Simulation summary

Within r²SCAN+rVV10, the reaction GeCl4 → GeCl3* + Cl* on Si(100)-(2×1), with one H on each dimer atom (1.18 nm² cell) (remark: this method missed its lab check on barriers) is found to have a surface reaction barrier starting from the adsorbed state of 2.31 eV and a transition-state energy relative to the separated reactants of 1.99 eV.
Within optB88-vdW//r²SCAN+rVV10, the reaction benzaldehyde → C7H6O* (in which the surface's O-Si bond parts) on amorphous SiO2 film surface with an areal OH density of 4.1/nm² (1.45 nm² cell) (remark: r2SCAN+rVV10 missed its lab check on barriers; one patch of a glass that a learned potential made; the slab has a lower form) is found to have a surface reaction barrier starting from the adsorbed state of 2.13 eV and a transition-state energy relative to the separated reactants of 0.60 eV.
The reaction Si-H* + Si2H6 → Si-SiH2(SiH3)* + H2 on 2×1 reconstruction of the Si0.5Ge0.5 (100) surface terminated with one hydrogen per dimerized atom (1.22 nm² cell) was studied in HSE06-D3(BJ)//r²SCAN+rVV10 (remark: r2SCAN+rVV10 missed its lab check on barriers; one random arrangement of the alloy; other bonds change too), where its surface reaction barrier starting from the adsorbed state equals 2.16 eV and its transition-state energy relative to the separated reactants equals 1.62 eV.
The reaction O-H* + SiMe3Cl → O-SiMe3* + HCl (SiMe3Cl = chlorotrimethylsilane) on amorphous Al2O3 film surface with an areal OH density of 7.2/nm² (1.11 nm² cell) was studied in optB88-vdW//r²SCAN+rVV10 (remark: r2SCAN+rVV10 missed its lab check on barriers; a lower path may exist; one patch of a glass that a learned potential made; other bonds change too; the slab has a lower form), where its surface reaction barrier starting from the adsorbed state equals 0.48 eV, its transition-state energy relative to the separated reactants equals -0.37 eV and its highest barrier measured from an on-path minimum equals 0.68 eV.
Within rev-vdW-DF2//r²SCAN+rVV10, the reaction Sb(CH3)3(g) → Sb(CH3)2* + CH3* (dissociative adsorption) at two bonded surface atoms (bare Ge and bare Ge) on otherwise H-passivated Ge(110) surface (1.36 nm² cell) (remark: r2SCAN+rVV10 missed its lab check on barriers; a higher saddle may lie on the way) is found to have a barrier height referenced to the adsorbed state of 1.45 eV, a transition-state energy relative to the separated reactants of 0.49 eV and an energy barrier of the reverse step of 2.26 eV.
Within ωB97M-V//r²SCAN+rVV10 with a CCSD(T) cluster correction, the reaction SiHCl(g) + H* → SiH2Cl* (insertion in a surface bond) at a surface C atom on H-covered (000-1) surface of 4H-SiC (0.98 nm² cell) (remark: not checked against measurements) is found to have a barrier height referenced to the adsorbed state of 1.10 eV, a transition-state energy relative to the separated reactants of 0.77 eV, an energy barrier of the reverse step of 3.32 eV and an E_a,overall (largest energy increase from any state to a later one) of 1.10 eV.
Within r²SCAN+rVV10, the reaction C2H3O2* + H2 → AcOH + H* at a full inhibitor layer of acetic acid (bound by AcOH + OH* → C2H3O2* + H2O; 6.7 per nm²) on amorphous HfO2 with 6.7 OH per nm² (1.19 nm² cell) (remark: this method missed its lab check on layers' densities and losses; an approximate top, which may be no true saddle; an unconfirmed saddle; one patch of a glass that a learned potential made) is found to have a surface reaction barrier starting from the adsorbed state of 2.09 eV and a transition-state energy relative to the separated reactants of 2.00 eV.
The reaction N-H* + Ru(PhEt)(Et-chd) → N-Ru(Et-chd)(PhEt·H)* (Ru(PhEt)(Et-chd) = (1-ethyl-1,4-cyclohexadiene)(ethylbenzene)ruthenium) at a full inhibitor layer of acetic acid (bound by AcOH + NH2* → C2H3O2* + NH3; 4.3 per nm²) on a-Si3N4 with 4.3 NH2/nm² and 4.3 NH/nm² (1.16 nm² cell) was studied in ωB97M-V//r²SCAN+rVV10 (remark: not checked against measurements; crowded by its periodic images; its edge-sharing tetrahedra may be unusually reactive; one patch of a glass that a learned potential made; the slab has a lower form), where its surface reaction barrier starting from the adsorbed state equals 3.63 eV.
The reaction Si(OH)(OtBu)3 → C12H27O4Si* + H* (by O-H scission; Si(OH)(OtBu)3 = tris(tert-butoxy)(hydroxy)silane) on bare Ru(0001) surface (1.01 nm² cell) was studied in RPBE//r²SCAN+rVV10 (remark: r2SCAN+rVV10 missed its lab check on barriers; crowded by its periodic images), where its surface reaction barrier starting from the adsorbed state equals 1.05 eV and its transition-state energy relative to the separated reactants equals 1.70 eV.
Within r²SCAN+rVV10, the reaction Si-C + H2 → Si-H + H-C of one molecule with one Si-C bond in CH2-bridged OSG (SiCOH) with CH2 at 25% of the bridging sites (modeled as Si32C16O48H32) (at the bond with the lowest transition state found) (remark: barely checked against measurements; the glass is a bond-switching model; probably about 0.2 eV too low, to judge by coupled cluster on molecules) is found to have a barrier height from the molecule's lowest-energy configuration adjacent to the bond of 2.59 eV.
Within optB88-vdW//r²SCAN+rVV10, the reaction [C4H9O3P]H* + Mo(NtBu)2(NMe2)2 → [C4H9O3P]Mo(NtBu)2(NMe2)* + HNMe2 (Mo(NtBu)2(NMe2)2 = bis(tert-butylimido)bis(dimethylamido)molybdenum) at a full inhibitor layer of butylphosphonic acid (bound by BuPO3H2 → PC4H10O3* + ½ H2; 5.6 per nm²) on bare (100) face of TiN (1.78 nm² cell) (remark: not checked against measurements; from a constrained structure, not a true saddle; its electronic state is in doubt) is found to have a surface reaction barrier starting from the adsorbed state of 9.46 eV.
The reaction Mo(PhEt)2 → C16H19Mo* + H* (by C-H scission; Mo(PhEt)2 = bis(ethylbenzene)molybdenum) at a full inhibitor layer of (dimethylamino)trimethylsilane (bound by SiMe3(NMe2) → SiC5H14N* + ½ H2; 2.0 per nm²), less one molecule per cell, on bare Mo(110) surface (1.54 nm² cell) was studied in r²SCAN+rVV10 (remark: not checked against measurements), where its surface reaction barrier starting from the adsorbed state equals 0.13 eV.